Simulation summary

According to r2SCAN+rVV10, Mg14Sb9 in R-3m has a volumetric mass density of 3.34 g/cc, a decomposition energy ΔE_d (compound minus competing phases) of 169 meV/atom and a cohesive energy of the solid of 2.51 eV/atom. At the r2SCAN level, Sc2Zr10Ga4C7Br in R-3m shows a bulk modulus B_0 of 136 GPa. According to r2SCAN, CuSc3O6 in R3 has a volumetric mass density of 4.39 g/cc, a decomposition energy ΔE_d (compound minus competing phases) of 98 meV/atom and a cohesive energy of the solid of 6.25 eV/atom. According to r2SCAN, In2AlAs3 in Cc has a high-frequency dielectric constant ε_∞ (r2SCAN) of 10.32. At the r2SCANh level, Mg8Nb7O24(HCO3) in Pm shows a mean atomic volume of 13.0 Å3/atom. According to r2SCAN+U, Bi4W2TeO15 in C2/c (remark: the crystal is unstable) has a ΔE for O2 release of 1.55 eV per molecule. At the r2SCAN level, CoReN2 in P-6m2 (remark: the magnetic order is undecided) shows a net magnetization of 0.50 μB per atom. According to r2SCAN, Y3GeTe2 in I4/mmm has a net magnetization of 0.00 μB per atom. According to r2SCAN+rVV10, Cu9Mg4Cd2Sb3O18 in C2/m has a computed E_gap of 0.95 eV. At the r2SCAN+rVV10 level, Ru2TaIn in Fm-3m shows a G-modulus of 128 GPa and a modulus of elasticity in tension of 327 GPa. According to r2SCAN, a dilute Ru dopant in W16Mo15Ru in Immm (remark: with the Ru on W) has a dopant heat of solution ΔH_sol of 0.71 eV, a dopant solution enthalpy ΔH_sol at the solid solubility limit of 0.78 eV, a dopant relaxation volume of -2.1 Å³ and a binding energy of the impurity-vacancy pair of 0.50 eV. At the r2SCAN level, the (010) face of Y2ScNi in Pnma (remark: on (010), next to Y) shows a r2SCAN CH4(g) dissociative chemisorption barrier of 0.43 eV, a DFT-r2SCAN reaction barrier for CH4 dissociation from the adsorbed molecular precursor of 0.59 eV and a transition-state energy E_TS for dissociative adsorption of CH4 (r²SCAN) of 0.43 eV. At the r2SCAN level, interstitial H in FeNi5Ga2 in P4/mmm shows a binding energy of a single interstitial H atom of 0.33 eV, a ΔV on adding one H atom of 1.7 Å³, a total magnetic moment of the cell with one extra H atom relative to the pristine cell of -0.74 μB and a loss of net moment upon insertion of a single hydrogen atom of 0.74 μB. According to r2SCAN, InGa3Ge2S2 in Pc has a formation enthalpy of -0.36 eV/atom. At the r2SCAN+rVV10 level, CsSc5Al2Hf2N10 in P-3m1 shows a bulk modulus B_0 of 182 GPa. According to r2SCAN+rVV10, CsInTe2 in C2/c has a bulk modulus B_0 of 19 GPa. At the revTPSS level, Hf3Ga2B4 in P-3m1 shows a net magnetization of 0.00 μB per atom. At the HSE06 level, hibonite (CaAl12O19) shows a computed direct band gap of 6.39 eV. According to r2SCAN, the (310) face of Si2BC2P in Cmc2_1 has an ionization potential (IP) of 5.23 eV. At the r2SCAN+U level, CaMn(PO4)2 in C2/m shows a computed E_gap of 1.92 eV. At the r2SCANh level, La16AgIn15O48 in P-1 shows a net magnetization of 0.00 μB per atom. At the r2SCAN level, YMn4Al8 in I4/mmm shows a G-modulus of 83 GPa and a modulus of elasticity in tension of 193 GPa. According to HSE06 without dispersion (on r2SCAN+rVV10's structures), BiS2 in C2/m (scheme: MBD-FI, parts: layers) has a HSE06 exfoliation energy without dispersion correction of 5.5 meV Å⁻². According to r2SCAN+rVV10, Ho3Er3Ta4B20 in Cmmm (remark: 4f moments left out) has a net magnetization of 0.00 μB per atom. According to r2SCAN, ordered Hf0.5Ti0.5N in P4/mmm has a net magnetization of 0.00 μB per atom. According to r2SCAN, Ba6CuSb2 in P-62m has a bulk modulus B_0 of 20 GPa. At the r2SCAN level, the (30-1) surface of vaterite LuBO3 in C2/c shows a surface formation energy of 1.02 J/m^2. At the r2SCAN level, α-Li3BN2 shows a bulk modulus B_0 of 75 GPa. According to r2SCAN+U, Ca2Ti5O9 in P-1 has a maximum local magnetic moment of 1.01 μB, a μ_0M_s of 0.00 T and an energy by which FM order is favored over the best competing order of -121 meV per magnetic atom. According to r2SCAN+rVV10, Cs2TeO4 in Pnma has a mean atomic volume of 22.9 Å3/atom. At the HSE06 level, Mg4Te3S in Pmm2 shows a computed E_gap of 2.65 eV. At the r2SCAN level, Rh3In2Al in P2/m shows a G-modulus of 62 GPa and a modulus of elasticity in tension of 167 GPa.